Computed values

Q: What does HSE06 (relaxed in HSE06) give for an O vacancy in amorphous In-Zn oxide (In:Zn = 1:1) (24 sampled sites that can trap electrons, Fermi level at the conduction band minimum) (remark: a learned potential made the glass; not checked against measurements)?
A: The percentage of sites whose stable charge state is +2 is 79 % and the percentage of sites whose stable charge state is 0 is 21 %.

Q: What does HSE give for O vacancy in amorphous In–Ga–Sn–O with a cation ratio In:Ga:Sn of 1:1:1 (12 sampled electron trap sites, EF at the CBM) (remark: a learned potential made the glass; not checked against measurements)?
A: The percentage of sites whose stable charge state is +2 is 75 % and the percentage of sites whose stable charge state is 0 is 25 %.